First-principles data

* vacancy-ordered double perovskite Cs2SnBr6 (Fm-3m), (111) surface, 12.5 Å film: PBEsol electron affinity 4.73 eV
* Al$_{3}$Cu$_{2}$, (010) thin film, thickness ≈ 9 Å, indexed as {331} in the underlying cubic cell, Sn substituted for the outermost Al: optB88-vdW computed band gap 0.00 eV
* defect stannite In$_{2}$ZnSe$_{4}$ (101) surface, film thickness 10.2 Å: r²SCAN surface energy 0.51 J/m²
* monoclinic Ni$_{5}$Pd$_{2}$ (100) surface (C2/m, no. 12), film thickness 4.0 Å: LDA density of states within about 0.2 eV of the Fermi level 2.163 states/eV per atom, spin polarisation near the Fermi level -80.25 %, largest spin moment on one atom 0.836 μB
* Al$_{2}$MnO$_{4}$ spinel, $\mathrm{Bi_{Mn}}$ defect, 1/8 substitution: r2SCAN+rVV10 substitution energy 6.56 eV
* HfN (P63mc): PBEsol formation energy -1.44 eV per atom [lab value: HfN (B1, Fm-3m): formation enthalpy = -88.2 kcal/mol (298 K)]
* AlAs₄GaIn₄Sb₂ (C2): PBEsol density 5.381 g/cm³, mean distance to the nearest neighbour 2.595 Å, lattice constant a 6.086 Å, lattice constant b 18.32 Å, lattice constant c 6.086 Å, β of the conventional cell 90.37 °
* trigonal PtSeTe (P3m1, no. 156): MACE-MPA-0 (machine-learned potential) (remark: doubtful: it includes the strain energy of another functional's geometry) formation energy -0.36 eV per atom
* trigonal LuY$_{2}$LaO$_{6}$ (P3m1, no. 156): SevenNet-l3i5 (machine-learned potential) formation energy -3.47 eV per atom
* rhombohedral ZnGeBr$_{6}$ (R3, no. 146), 2D sheet, number of layers: 3: PBEsol+D3 (remark: doubtful) ionization potential 6.80 eV
* trigonal Al$_{2}$NP (11-20) surface (P3m1, no. 156), film thickness 3.5 Å: HSE06 ionization potential 6.35 eV
* monoclinic ordered Ge$_{0.7}$Si$_{0.3}$ (Cm, no. 8), $\mathrm{Sb_{Ge}}$ defect (site 1 of 7), 1/21 substitution: SevenNet-l3i5 (machine-learned potential) substitution energy 0.57 eV
* SrAl2Si2 (P-3m1), (10-11) surface, 13.0 Å film: r²SCAN (remark: doubtful: it includes the strain energy of another functional's geometry) surface energy 0.63 J/m²
* tetragonal MnNbBaAs$_{2}$ (100) surface (I-4m2, no. 119), film thickness 8.0 Å: PBE (remark: doubtful) density of states within about 0.2 eV of the Fermi level 0.410 states/eV per atom, spin polarisation near the Fermi level -58.98 %
* C (Fd-3m): LDA computed widest gap near the Fermi level 4.224 eV, computed gap between filled and empty levels 4.224 eV [lab value: band gap = 5.45 eV (diamond, 298 K)]
* tetragonal ZnS (I-4m2, no. 119), $\mathrm{Va_{S}}$[0] defect, -1.2% biaxial strain in the (001) plane, 32-atom supercell: PBE mean outward shift of the defect site's first shell of neighbours -0.308 Å, largest shift of a host atom 0.309 Å
* orthorhombic Sn$_{2}$GeSiO$_{8}$ (010) surface (Cmm2, no. 35), film thickness 9.6 Å: SCAN electron affinity 6.37 eV
* alpha-quartz GeO$_{2}$ (0001) surface (P3$_{1}$21, no. 152), film thickness 5.7 Å: PBEsol+SOC surface energy 1.72 J/m²
* tetragonal TlKCl$_{2}$ (P4/mmm, no. 123): PBEsol volume 30.7 Å³ per atom
* monoclinic TaScO$_{4}$ (Pc, no. 7): SevenNet-l3i5 (machine-learned potential) bulk modulus 118 GPa
* rhombohedral AlBiO$_{3}$ (R3c, no. 161), $\mathrm{Hf_{Bi}}$ defect, 25% Hf doping: r²SCAN computed widest gap near the Fermi level 3.432 eV, computed gap between filled and empty levels 0.000 eV
* RuCuAl4 (P4/nmm), (100) surface, 6.2 Å film: PBE surface energy 1.32 J/m²
* post-perovskite IrCaO$_{3}$, $\mathrm{Va_{O}}$[0] defect (5-fold site), supercell of 30 atoms: r²SCAN density of states within about 0.4 eV of the Fermi level 0.381 states/eV per atom, spin polarisation near the Fermi level -14.03 %
* AlZr$_{2}$C MAX phase (11-20) surface, film thickness 8.2 Å: LDA surface energy 2.25 J/m²